{"compound": "BaSrMg4", "space_group": "F-43m", "system": "neutral H interstitial, 24-atom cell", "method": "DFT-r2SCAN", "maximum atomic displacement in the host lattice [Å]": 0.099}
{"compound": "CaSb₂O₄", "space_group": "No. 12", "system": "neutral Li at an interstitial site (Liᵢ), 28 atoms per supercell", "method": "r²SCAN+D3(BJ)", "maximum atomic displacement in the host lattice [Å]": 0.440}
{"compound": "La₃CuO₆", "space_group": "No. 36", "system": "neutral La interstitial (Laᵢ), 40 atoms per supercell", "method": "DFT-r2SCAN", "maximum atomic displacement in the host lattice [Å]": 1.257}
{"compound": "MoCo₃Si₅", "space_group": "No. 119", "system": "neutral Co interstitial (Coᵢ), 36 atoms per supercell", "method": "DFT-r2SCAN", "maximum atomic displacement in the host lattice [Å]": 0.111}
{"compound": "SrMgAl₃", "space_group": "No. 119", "system": "neutral Al interstitial (Alᵢ), 45 atoms per supercell", "method": "DFT-r2SCAN", "maximum atomic displacement in the host lattice [Å]": 0.806}
{"compound": "monazite lanthanum phosphate", "system": "neutral H at an interstitial site (Hᵢ), 24 atoms per supercell", "method": "DFT-r2SCAN", "maximum atomic displacement in the host lattice [Å]": 0.349}
{"compound": "TaNbW₄Mo₂", "space_group": "No. 115", "system": "neutral B at an interstitial site (Bᵢ), 32 atoms per supercell", "method": "DFT-r2SCAN", "maximum atomic displacement in the host lattice [Å]": 0.372}
{"compound": "Sc₈C₃Se₃O", "space_group": "No. 166", "system": "neutral Sc interstitial (Scᵢ), 30 atoms per supercell", "method": "DFT-r2SCAN", "remark": "doubtful: the result may have an error that comes from the set-up or the analysis", "maximum atomic displacement in the host lattice [Å]": 2.142}